Calculated properties

compound	symmetry	case	method	remark	log₁₀ K_eq for the pairing reaction X + Y ⇌ XY at 100 °C (dilute limit, concentrations normalized per host atom)	log₁₀ K_eq for the pairing reaction X + Y ⇌ XY at 400 °C (dilute limit, concentrations normalized per host atom)
Cu (copper)	Fm-3m, no. 225	substitutional Si-S pair (both on Cu sites), 108 atoms in the defect-free supercell	RPBE on rescaled r2SCAN geometries	not checked against measurements; only an order of magnitude, with no vibrational entropy	1.7	1.4